Calculated properties

Formula	Space group	Case	Functional	Remark	Isotropic ²⁹Si hyperfine coupling a [MHz]	Axial ²⁹Si hyperfine coupling b (A∥ = a + 2b) [MHz]
diamond cubic Si	Fd-3m	interstitial Tc, charge 0, spin 1/2, about D2d symmetry, nucleus: Si with 4 Si at 2.35 to 2.36 Å, 4.52 Å from the atom with the most spin, mean of 8 alike	r²SCAN on HSE06 geometries	sensitive to the k-mesh; the isotropic part lacks core polarization	-18.6	-0.79
4H-SiC	P63mc	Cr on Si's site, 4H polytype, charge -2, spin 2, on the quasi-cubic site of Si, about C3v symmetry, nucleus: Si with 4 C at 1.83 to 1.92 Å, 3.09 Å from the atom with the most spin, mean of 3 alike	PBEsol on HSE06 geometries	the isotropic part lacks core polarization	-9.40	-0.35
beta-Si3N4	P63/m	Si on N's site, charge +2, spin 1/2, on the N site with 3 Si at a mean 1.73 Å, about C1 symmetry, nucleus: Si with 3 N at 1.69 to 1.72 Å and 1 Si at 2.21 Å, 2.21 Å from the atom with the most spin	DD-PBE0 on HSE06 geometries	the isotropic part lacks core polarization	-20.6	-4.27